PET-OMat-S (machine-learned potential) gives La<sub>2</sub>Pb (P6<sub>3</sub>/mmc, hexagonal) (remark: without LO-TO splitting) an ω<sub>max</sub>(Γ) of 112 cm-1.

DFT (PBEsol) predicts that ordered Si<sub>0.5</sub>Ge<sub>0.25</sub>Sn<sub>0.25</sub> (Pmm2, orthorhombic) (remark: without LO-TO splitting) has an ω<sub>max</sub>(Γ) of 446 cm-1.